Computed values

Formula & Space group & Functional & Room-temperature resistivity [μΩ cm] & experiment \\
\hline
tin phosphide SnP$_3$ & R$\bar{3}$m & r²SCAN & 27 & - \\
Fe5Pt3 & Cmmm & PBEsol & 6 & - \\
C15 Laves phase TaV$_2$ & - & PBEsol + spin-orbit coupling & 73 & - \\
As$_3$SSc$_4$ & Cmmm & r²SCAN & 17 & - \\
Mn-Al compound MnAl$_3$ & I4/mmm & PBEsol & 32 & MnAl3 (phase not stated): resistivity 500 μΩ cm \\
C15 LaPt2 & Fd-3m & PBEsol + spin-orbit coupling & 38 & - \\
Ni-Pd compound NiPd & C2/m & PBEsol & 3 & - \\
tetragonal Si$_3$Ta$_5$ & - & PBEsol + spin-orbit coupling & 98 & resistivity 108 μΩ cm \\